## model 3 of the (Si2O)≡Si• dangling bond near the Si(001)/SiO₂ interface, 0.7 Å into the Si from interface 2, total charge 0, reaction: Si-H + H′2 → Si-H′ + HH′
HSE06 results
remark: one path at one site in one model; the products have a lower arrangement; this method missed its lab check
E_final − [E(isolated neutral passivated site) + E(H₂, gas)]: 0.82 eV